Calculated properties

hybrid DFT (HSE06) run on Hf2Si in I4/mcm, r2SCAN structure finished: mean Fermi velocity = 6.34 ×10⁵ m/s
r²SCAN + one-dimensional multiphonon theory with HSE06 coupling run on zincblende Si₀.₅Ge₀.₅ in F4̄3m, Cᵢ center, chemically ordered alloy, total spin moment of 1 μ_B in the +1 charge state and 0 μ_B in the 0 charge state (remark: from an extrapolated curve; such values missed their lab check badly, and real capture can be far faster) finished: direct multiphonon capture cross-section at 300 K (hole capture at charge 0) = 1.1e-14 cm²
DFT (r2SCAN) run on Ge interstitial in hydrogenated amorphous silicon nitride (a-SiN:H, 20 at.% H), mean over the most stable site of each cell (remark: not checked against measurements; the glass is a bond-switching model; the guest binds to a flaw of the glass in some cells) finished: transition level above valence band (+2/0) = 1.22 eV
LAK on r²SCAN geometries run on amorphous InGaZnO4 of low density (4.75 g/cm³), O atom (bonded to 1 In, 1 Ga and 1 Zn at 1.86 to 2.05 Å), defect-free, quenched sample 7 (remark: such values missed their lab check; a learned potential made the glass) finished: quadrupole coupling C_Q of ¹⁷O = 3.66 MHz
rev-vdW-DF2 run on EtSH/Ti(0001) (clean surface), coverage 0.84 × 10¹⁴ cm⁻², molecular state (remark: the same calculation in r2SCAN+rVV10 missed its lab check; the program warned about an electronic state; at best metastable, as a reacted form is lower in r2SCAN+rVV10) finished: adsorption energy (negative if bound) = -1.62 eV
r²SCAN+rVV10 run on single Zn atom on freestanding 1T-ZrS₂ monolayer with one S vacancy in the top S layer, where the adatom comes to rest from above, 2D periodic sheet model with 47 atoms (remark: the spin state depends on the k-mesh) finished: highest filled level relative to the vacuum (on the atom's side) = -5.08 eV, lowest empty level relative to the vacuum (on the atom's side) = -4.99 eV
one-shot HSE06 on r²SCAN+rVV10 orbitals and geometries run on t-ZrO₂ (001) slab in vacuum (P42/nmc, 6 cation layers), Miller indices referred to a 3.6 × 3.6 × 5.2 Å cell, 2 HF adsorbed per 26 Å² surface cell on each side (remark: not checked against measurements; it may have no barrier to the lower form; sensitive to the arrangement of H; only metastable; the k-mesh can miss a band edge) finished: ionisation energy (mean of both faces) = 8.48 eV, electron affinity (mean of both faces) = 2.77 eV, calculated band gap (counting any surface states) = 5.7 eV
ωB97M-V//ωB97X-D3(BJ) run on gaseous Os(OH)2⁺, doublet, cation of: dihydroxoosmium (remark: a ground state's spin is unsure) finished: electronic energy of the quartet relative to the doublet = 0.17 eV
r²SCAN-D4//PBE0-D3(BJ) run on gas-phase reaction BiH2(OMe) → BiH2 + OMe (remark: not checked against measurements) finished: bond dissociation enthalpy at 298 K = 212.7 kJ/mol
PBE0-D3(BJ)/SMD//B3LYP-D4 run on Ge–Si oxidation reaction between HO₂⁻ and the Ge(SiH₃)F₂–SiH₃ molecular cluster model of SiGe in aqueous solution, reactants plus 3 explicit H2O, etchant conc. 1 M, multistep oxidative route (remark: this method missed its lab check) finished: Gibbs energy of the reactant complex relative to the separated reactants (25 °C) = 17.4 kJ/mol, Gibbs energy of the first intermediate relative to the separated reactants (adduct, 25 °C) = -25.2 kJ/mol, Gibbs energy of the second transition state relative to the separated reactants (Si-O forms, Ge-Si breaks and Ge-O breaks, 25 °C) = 21.0 kJ/mol, Gibbs energy of the second intermediate relative to the separated reactants (with the bond broken and nothing in its place, 25 °C) = -33.8 kJ/mol, Gibbs energy of the third transition state relative to the separated reactants (Ge-O forms and O-O breaks, 25 °C) = -2.1 kJ/mol, Gibbs energy of the product complex relative to the separated reactants (25 °C) = -478.3 kJ/mol
r²SCAN+rVV10 run on FE o-phase HfO₂ (Pca2_1) containing substitutional Y (12.5% of cations, filling adjacent bc cation planes in turn) and compensating O vacancies (3.12% of O sites), σ = 0, Hf₂₈Y₄O₆₂ supercell finished: lattice constant a = 5.238 Å, lattice constant b = 5.074 Å, lattice constant c = 5.088 Å
r²SCAN+rVV10 run on HfO₂ (polar orthorhombic, No. 29) doped with Nb on 3.12% of cation sites and N on 1.56% of anion sites, σ = 0, Hf₃₁NbO₆₃N SQS (one configuration), homogeneous P reversal through P4_2/nmc (remark: not checked against measurements) finished: switching barrier = 83.5 meV per formula unit, energy of the reversed state relative to the start, with the dopants left in place = -0.9 meV per formula unit, spontaneous polarization (half the charge switched along c) = 53.9 μC/cm²